Simulation summary

compound, symmetry, case, functional, remark, result
La2AgAuGa4, No. 38, -, vdW-DF2, -, ΔE_f -0.53 eV/atom
MgLaZn, No. 189, -, DFT-r2SCAN, -, D(E) averaged from about 0.2 eV below to about 0.2 eV above E_F 0.870 states/eV per atom
CuSiO3 (copper(II) metasilicate), No. 51, "magnesium-on-silicon substitution, 1 in 8", rVV10, not the ground state, substitutional energy 2.47 eV
AuBiO2, P21/m, -, DFT-HSE06, -, volume per atom 17.8 Å³/atom